Calculations on an In atom (neighbours O at 2.13, 2.14, 2.17 and 2.33 Å; H at 1.74 Å; nearest metal Zn at 2.87 Å; 1.74 Å from the defect) at interstitial H (charge -1; as H on metal; nearest metals In at 1.7 Å, In at 3.0 Å, Ga at 3.2 Å, In at 3.3 Å and Zn at 3.6 Å) in low-density amorphous structure of InGaZnO<sub>4</sub> at 4.75 grams per cubic centimetre with r2SCAN meta-GGA (remark: not checked against measurements; a learned potential made the glass; usually not the lowest form at this charge; without the cell's charged background, about 0.2 eV higher per unit of positive charge; with the core hole its sign may differ) yield an initial-state contribution to the In 1s binding energy shift from the average over In atoms in the defect-free film of -0.26 eV and an In 1s binding energy shift without final-state effects, relative to the same atom in the absence of the defect of -0.58 eV. With transition-state theory on r2SCAN+rVV10, we obtain for bis(ethylcyclopentadienyl)ruthenium adsorbed on a full inhibitor layer of 2,2,6,6-tetramethyl-3,5-heptanedione (enol) (bound by Hthd + OH* → C11H19O2* + H2O; 1.4 per nm²) on amorphous SiO<sub>2</sub> surface with an OH density of 4.1 nm⁻² (10 Pa gas pressure, 1.45 nm² cell) (remark: not checked against measurements; one patch of a glass that a learned potential made; the reference layer relaxed to a lower form; the slab has a lower form; with estimated vibrations) a log10 of the fractional coverage of physisorbed or chemisorbed intact molecules in equilibrium with the gas at 250 °C, not counting reactions of -7.0. Calculations on the formation of Ru(acac)2* + acac* from Ru(acac)3* on Ru(10-11) (acac: acetylacetonate) with rev-vdW-DF2 (remark: this method puts whole depositions too far uphill; close to its periodic image, so may depend on the cell's size) yield a reaction energy at infinite separation of the adsorbed species of -0.85 eV. With DFT (PBEsol), we obtain for O at the coincidence interface of Ir(111) with bcc Ta(110) (one solute atom per 0.77 nm², matched at 6:5 surface cells, rotated by 19.5°, Ta strained by 0.8% and -1.3%) (remark: the same calculation in r2SCAN missed its lab check; an idealized interface, with no sites tried inside the Ta; the conductor would break within itself first) a Rice-Wang change in work of separation per solute atom, solute on the Ta fracture surface (negative if embrittling) of -1.45 eV. With r2SCAN+rVV10, we obtain for HfCl4 adsorbed on 2×1-reconstructed Si(100) with both atoms of each dimer terminated by one Cl apiece (1.18 nm² supercell) a shortest distance from the molecule's Hf to the surface's Cl of 3.69 Å. With rev-vdW-DF2//r2SCAN+rVV10, we obtain for the reaction O(surface) + 2 HCl(g) → 2 Cl(surface) + H2O(g) on initially bare amorphous HfO2, after replacing 2.5 O per nm² by 2 Cl each (1.20 nm² cell) (remark: not checked against measurements; a rebuilt layer, which a real surface needn't reach; one patch of a glass that a learned potential made) a mean energy change of the reaction on going from zero to this coverage of -1.81 eV and an interval-averaged reaction energy (coverage from 0.8/nm² to the current coverage) of -1.47 eV. Calculations on polar orthorhombic (Pca21) ZrO<sub>2</sub> with Mg on 3.12% of the cation sites and compensating vacancies on 1.56% of the O sites (Zr<sub>31</sub>MgO<sub>63</sub> SQS (one configuration), (111) film strained biaxially by 0%, collective polarization reversal, o-t-o path) with r2SCAN+rVV10 (remark: not checked against measurements) yield a polarization switching barrier of 31.2 meV per formula unit, an energy of the switched state referenced to the as-built state, dopants staying on the same sites of 8.1 meV per formula unit, a c-axis spontaneous polarization, half the polarization change on switching of 49.1 μC/cm² and a spontaneous polarization along the film normal of 28.6 μC/cm². Calculations on the reaction In* + 3 F* + 2 HNMe2(g) → In vacancy + InF(NMe2)2(g) + 2 HF(g) at a top In atom (originally bonded to 3 O and 3 F) on fluorinated (111) surface of cubic bixbyite In<sub>2</sub>O<sub>3</sub>, 3.4 F atoms/nm² (1.78 nm² surface cell) with HSE06-D3(BJ)//r2SCAN+rVV10 (remark: r2SCAN+rVV10 missed its lab check on which materials etch) yield an overall reaction energy per removed atom of 7.01 eV. With scalar-relativistic r2SCAN, we obtain for an isolated neutral S–Cr atom pair (lowest-lying state found, unrestricted orbitals) a number of excess majority-spin electrons at a distance of 0.2 Å of 2, a number of excess majority-spin electrons at a distance of 0.25 Å of 0.00, a number of excess majority-spin electrons at a distance of 0.3 Å of 0.00, a number of excess majority-spin electrons at a distance of 0.35 Å of 0.00, a number of excess majority-spin electrons at a distance of 0.4 Å of 2 and a number of excess majority-spin electrons at a distance of 0.45 Å of 2. With DFT (PBEsol), we obtain for Ti3AlN in Pm-3m (r2SCAN structure) (remark: the lattice has imaginary phonons at 295 K in one or more functionals) an average carrier speed at the Fermi level of 1.87 ×10⁵ m/s. With r2SCAN-D4//ωB97X-D3(BJ), we obtain for the gas-phase reaction Si(CH3)3(NHSi(CH3)3) + cyclo[NHSiH2NHSiH2] → Si(CH3)3(cyclo[NSiH2NHSiH2]) + Si(CH3)3(NH2) (second reactant: a molecular model of a silazane ring of two Si; surface modeled: silicon nitride) (remark: not checked against measurements; a structure keeps a stray imaginary mode) an enthalpy change from reactants to products at 298 K of -13.9 kJ/mol. With HISS, we obtain for Hg on Ga's site in beta-Ga2O3 in C2/m (on the Ga site with 6 O neighbours at a mean 2.00 Å, net spin 2 μB at charge +1 and 1 μB at charge 0) (remark: the host also self-traps holes; such values missed their lab check) an emission FWHM at 0 K for hole capture in charge state 0 of 0.48 eV. Calculations on Ti(NH<sub>2</sub>)Cl* dissociation into TiCl* and NH<sub>2</sub>* on the N/Ti-terminated TiN(100) surface with optB88-vdW//rev-vdW-DF2 (remark: this method puts whole depositions too far uphill) yield a reaction energy at infinite separation of the adsorbed species of 1.91 eV. With BEEF-vdW on rev-vdW-DF2 geometries, we obtain for an ordered monolayer of the silanetriol C12H12O3Si (O-H* + R-Si(OH)3 → O-Si(OH)2R* + H2O, R = biphenyl-4-yl) on β-Si<sub>3</sub>N<sub>4</sub>(0001) surface with 6.0 OH/nm² and 6.0 NH/nm² (remark: not checked against measurements; the silanes aren't cross-linked; a small difference, which magnifies errors) a differential reaction energy per molecule from 2.00 to 4.00 molecules/nm² (negative = favorable) of 0.2 eV. With PBEsol ΔSCF on r2SCAN+rVV10 geometries, we obtain for a surface Mo atom (bonded to 10 Mo, and to C and Al of the adsorbate; 0.1 Å above the adsorbate-free surface's top heavy atom) beside the adsorbed product of the step AlMe* → Al* + Me* (earlier: AlMe3 monomer dissociates at its bond to Me, then the fragment gives Me to the face) on clean (110) surface of molybdenum (adsorbate coverage of 0.89 per nm²) (remark: its lab check passed, but had no case like this; the product may have lower forms) a Mo 3d5/2 core-level binding energy relative to E<sub>F</sub> (calibrated against one experimental peak) of 227.82 eV and a XPS chemical shift of Mo 3d5/2 from the substrate component of -0.07 eV. With r2SCAN+rVV10, we obtain for the reaction Si-O + H2O → Si-OH + H-O of one molecule with one Si-O bond in organosilicate glass (SiCOH) with two methyl groups to three Si (modelled as Si27C18O45H54) (mean over 3 typical bonds) (remark: this method missed its lab check on reaction energies; the glass is a bond-switching model) an energy of the product minus that of the free molecule plus the empty glass of 0.01 eV. Calculations on the gas-phase reaction ZrBr(NMe2)3 → Zr(NMe2)3 + Br with CCSD(T)//PBE0-D3(BJ) (remark: not checked against measurements) yield a DH_298 (bond dissociation enthalpy) of 465.0 kJ/mol. Calculations on a surface Zr atom (bonded to 6 O; 1.2 Å below the surface's top heavy atom; one of 4 alike) of hydroxylated monoclinic ZrO2(001), with 7.5 bridging OH per nm² with PBEsol ΔSCF on r2SCAN+rVV10 geometries (remark: its lab check passed, but had no case like this; less sure for a transition metal in a compound) yield a XPS chemical shift of Zr 3d5/2 from the substrate component of -0.01 eV. With r2SCAN+rVV10, we obtain for wurtzite ZnO(10-10) (initially clean) at a coverage of 4.5 HCl/nm² (1.34 nm² surface cell) a total number of ruptured back bonds in the cell of 0.0. Calculations on an isolated neutral Al–Ag atom pair (lowest-lying state found, unrestricted orbitals) with scalar-relativistic r2SCAN yield a number of excess majority-spin electrons at a distance of 0.5 Å of 0.00, a number of excess majority-spin electrons at a distance of 0.6 Å of 0.00, a number of excess majority-spin electrons at a distance of 0.7 Å of 0.00, a number of excess majority-spin electrons at a distance of 0.8 Å of 2, a number of excess majority-spin electrons at a distance of 0.9 Å of 4 and a number of excess majority-spin electrons at a distance of 1 Å of 2. With ωB97X-D3(BJ), we obtain for gaseous Ru(CO)4(NH3) (name: amminetetracarbonylruthenium) a maximum bond angle θ(C-Ru-N) of 180 °. With PBEsol on r2SCAN geometries, we obtain for Ga-site Si at the (111) ISF in gallium mononitride in #216 (charge state +1) (remark: not checked against measurements) a dopant segregation energy at the site closest to the fault plane, taken from the side of the polar fault with the lower dopant energy, negative values meaning segregation is favored of 0.094 eV and a minimum segregation energy over sites near the planar fault, for the side of the polar fault on which the defect has the lower energy, negative if bound to the fault of 0.009 eV. Calculations on the gas-phase dissociation Si(NH2)(OMe)⁻ → Si(NH2)⁻ + OCH3 with ωB97M-V//ωB97X-D3(BJ) (remark: not checked against measurements; a ground state's spin is unsure; more diffuse functions might bind the anion more; the ion is at best metastable) yield a fragmentation energy at 0 K of 4.09 eV. With DD-RSH-CAM, we obtain for a Be substitutional on Al (BeAl) in alpha-aluminum(III) oxide (remark: this method missed its lab check on levels) a zero-phonon line energy E<sub>ZPL</sub> for capture of an electron by the defect with charge 0 of 7.33 eV, a structural relaxation energy after a defect of charge 0 captures an electron of 1.64 eV, a ⟨ħω⟩ (e⁻ capture, initial q = 0) of 78 meV, a lower-bound Huang-Rhys factor for capture of an electron by the defect with charge 0 of 20.9, a classical energy barrier to non-radiative electron capture by the defect in charge state 0 of 4.95 eV and a peak emission energy E<sub>em</sub> for electron capture at charge 0 (if radiative) of 5.69 eV. Calculations on the gas-phase reaction Ti(NMe2)3(NEt2) → Ti(NHEt)(NMe2)3 + C2H4 with PBE0-D3(BJ) (remark: not checked against measurements) yield a reaction enthalpy change, ΔH<sub>rxn</sub> (298 K) of 92.7 kJ/mol and a ΔS<sub>rxn</sub> at 298 K and 1 bar of 168 J/(mol K). With HISS, we obtain for nitrogen substituting for oxygen in amorphous indium zinc oxide with In:Zn = 5:1 (oxygen position formerly bound to one zinc (2.07 Å) and three indium atoms (2.16, 2.19, 2.33 Å)) (remark: a learned potential made the glass; not checked against measurements, and a related check on crystals missed; a single hole may be bound too weakly; one site in one model) a transition level ε(0/-) measured down from the CBM of 1.15 eV and a transition level ε(0/-) measured from the VBM of 1.65 eV.